PET-MAD-S 1.6 (machine-learned potential) predicts that CdMg4O5 (No. 12) has a lowest q = 0 optical phonon frequency ν_opt (minus sign if imaginary) of 139.5 cm^-1, a Tr(κ_L)/3 at 300 K of 7.344 W m-1 K-1 and a directionally averaged lattice thermal conductivity at 300 K without isotope scattering of 7.530 W m-1 K-1.

PET-MAD-S 1.6 (machine-learned potential) gives Al6Ga3Hf2Zr (No. 69) (+0.8% biaxial strain parallel to (001)) a lowest q = 0 optical phonon frequency ν_opt (minus sign if imaginary) of 67.70 cm^-1.

PBEsol gives Hg2Mg3Te6Zn (No. 156) a lowest q = 0 optical phonon frequency ν_opt (minus sign if imaginary) of 16.22 cm^-1, a Tr(κ_L)/3 at 300 K of 1.796 W m-1 K-1, a basal-plane (⊥ c) lattice thermal conductivity at T = 300 K of 2.189 W m-1 K-1 and a directionally averaged lattice thermal conductivity at 300 K without isotope scattering of 1.820 W m-1 K-1.

SevenNet-l3i5 (machine-learned potential) gives CaO2SSi (No. 99) a lowest q = 0 optical phonon frequency ν_opt (minus sign if imaginary) of 188.4 cm^-1.